Sn4SSeTe2 (R-3m, no. 166); vdW-DF-cx; calculated band gap: 0.00 eV
wurtzite MgSe (P63mc); HSE06; calculated band gap: 3.64 eV [experiment: MgSe (zinc blende, F-43m): band gap = 4.05 eV (300 K)]